Calculated properties

## C1 Ge2 Si6 Sn3 [C2]
SevenNet-0 (machine-learned potential) results
polycrystalline transverse sound velocity: 2.308 km s⁻¹
Debye temperature from elastic constants: 277.0 K

## Ag3 Cu2 Pt1 [Cm]
PET-OMAD-S (machine-learned potential) results
polycrystalline transverse sound velocity: 1.865 km s⁻¹
Debye temperature from elastic constants: 256.3 K

## Pt1 Ti4 Zr1 [Cmmm]
EAM (force field) results
remark: doubtful: it relaxed to a cell whose proportions differ from the given one's by over 8%
polycrystalline transverse sound velocity: 2.081 km s⁻¹
Debye temperature from elastic constants: 265.8 K

## Ge1 Pb4 Si3 Sr4 [Pm]
MACE-MPA-0 (machine-learned potential) results
polycrystalline transverse sound velocity: 1.344 km s⁻¹
Debye temperature from elastic constants: 146.8 K

## Mo6SbAs [Pm-3]
DFT (r2SCAN) results
polycrystalline transverse sound velocity: 3.133 km s⁻¹
Debye temperature from elastic constants: 416.0 K

## Al2 Cu2 S1 Se2 Te1 [P1]
DFT (r2SCAN) results
polycrystalline transverse sound velocity: 2.583 km s⁻¹
Debye temperature from elastic constants: 306.4 K

## Co1 Pt1 Sn8 [C222]
MACE-MPA-0 (machine-learned potential) results
polycrystalline transverse sound velocity: 1.676 km s⁻¹
Debye temperature from elastic constants: 195.4 K

## Fe3RuZn12 [Amm2]
PET-OMat-S (machine-learned potential) results
remark: not the ground state
polycrystalline transverse sound velocity: 2.587 km s⁻¹
Debye temperature from elastic constants: 360.7 K